First-principles data

compound, symmetry, method, formation energy [eV/atom]
Mo2NbSiC4, "P3m1, no. 156", LAK, 0.09